Simulation summary

crystal, case, method, remark, mean magnitude of the ¹⁷O quadrupolar coupling constant C_Q over 28 sites [MHz], minimum absolute nuclear quadrupole coupling constant C_Q of oxygen-17 among 28 sites [MHz], "¹⁷O NMR quadrupolar coupling magnitude abs(C_Q), highest of 28 sites [MHz]", 1σ variation over 28 sites in the unsigned ¹⁷O NMR quadrupolar coupling C_Q [MHz], mean absolute nuclear quadrupole coupling constant C_Q of oxygen-17 across the 9 sites bonded to 2 indium and 1 zinc neighbours [MHz], "average absolute quadrupolar coupling constant C_Q of O-17, 8 sites bonded to 3 In [MHz]"
a-InZnO (In:Zn = 1:1), hydroxyl's O at interstitial H (charge +1), DFT (r2SCAN), such values missed their lab check; a learned potential made the glass; some sites aren't minima in HSE06; some sites include a lasting rearrangement of the glass, 4.72, 2.02, 6.91, 1.15, 4.44, 4.74